Simulation summary

Formula  Space group  System  Theory  Remark  Result
orthorhombic InAl3NSb3  Pmm2, No. 25  -  r2SCAN  -  density of states within about 0.2 eV of the Fermi level 0.093 states/eV per atom
orthorhombic Zr3Co2Cu  Cmmm, No. 65  -  PBEsol  -  density of states within about 0.2 eV of the Fermi level 0.968 states/eV per atom
Ti2FeCo2  Immm  +2% uniaxial strain along [001], other dimensions held  PBEsol  -  density of states within about 0.2 eV of the Fermi level 1.266 states/eV per atom; spin polarisation near the Fermi level -16.68 %; largest spin moment on one atom 1.568 μB; uniaxial stress, positive in tension 4.431 GPa
Ge3Si2C  Cm  at 12 GPa  SCAN  -  density of states within about 0.2 eV of the Fermi level 0.077 states/eV per atom
tetragonal Ti2Co4NiIr  P4/mmm, No. 123  in the Ti2Co4IrPt lattice  r2SCAN  doubtful  density of states within about 0.2 eV of the Fermi level 0.791 states/eV per atom; spin polarisation near the Fermi level -90.10 %; largest spin moment on one atom 1.452 μB
tetragonal La4O3  I4/mmm, No. 139  -1% (001) biaxial strain  PBEsol  -  density of states within about 0.2 eV of the Fermi level 0.632 states/eV per atom; energy relative to the unstrained cell 2.464 meV/atom; mean in-plane stress, positive in tension -2.238 GPa
monoclinic VSnNbS6  Cm, No. 8  -  r²SCAN+D3(BJ)  -  density of states within about 0.2 eV of the Fermi level 0.153 states/eV per atom; spin polarisation near the Fermi level -2.58 %; largest spin moment on one atom 1.428 μB
orthorhombic In3AlN2As2  Pmm2, No. 25  -  r2SCAN  -  density of states within about 0.2 eV of the Fermi level 0.135 states/eV per atom
orthorhombic LaZrAgN  Cmcm, No. 63  -  PBEsol  -  density of states within about 0.2 eV of the Fermi level 0.647 states/eV per atom
tetragonal Y2MnAl4Ge2  I4/mmm, No. 139  -  PBEsol  -  density of states within about 0.2 eV of the Fermi level 0.605 states/eV per atom; spin polarisation near the Fermi level -36.60 %; largest spin moment on one atom 1.093 μB
tetragonal InBi  P4/nmm, No. 129  ε = +2% along [110], all other strain components zero  PBEsol  doubtful: it relaxed to a cell whose proportions differ from the given one's by over 8%  density of states within about 0.2 eV of the Fermi level 0.289 states/eV per atom; mean Fermi velocity 6.464 10⁵ m/s; energy relative to the unstrained cell 2.269 meV/atom; uniaxial stress, positive in tension 1.407 GPa
MoSi2-type Cr2Al  -  +2% [100] uniaxial strain  r²SCAN+rVV10  -  density of states within about 0.2 eV of the Fermi level 0.789 states/eV per atom; mean Fermi velocity 2.960 10⁵ m/s; energy relative to the unstrained cell 4.634 meV/atom; uniaxial stress, positive in tension 5.845 GPa